Computed values

A missing N atom complexed with a Mn atom occupying a Ga lattice site in GaN (charge +2, spin 3/2, about Cs symmetry, nucleus: Ga with 4 N at 1.94 to 1.98 Å, 3.27 Å from the atom with the most spin) was studied in PBEsol on HSE06 geometries (remark: may be spin-contaminated), where its CQ(⁶⁹Ga) equals 7.46 MHz and its Voronoi spin population of the atom equals 0.010 electrons.
A Fe atom occupying a Ga lattice site in β-Ga₂O₃ (space group C2/m, #12) (charge -1, spin 2, on the Ga site with 6 O at a mean 2.00 Å, about Cs symmetry, nucleus: Ga with 4 O at 1.81 to 1.87 Å, 3.34 Å from the atom with the most spin, mean of 2 alike) was studied in HSE06 hybrid DFT, where its CQ(⁶⁹Ga) equals 19.1 MHz, its EFG asymmetry (Vxx − Vyy)/Vzz equals 0.09, its Voronoi spin population of the atom equals 0.005 electrons, its atomic s spin population ρs (PAW sphere) equals 0.002 electrons, its p-orbital spin population in the atom's PAW sphere equals 0.002 electrons and its d contribution to the site's PAW-sphere spin magnetisation equals 0.001 electrons.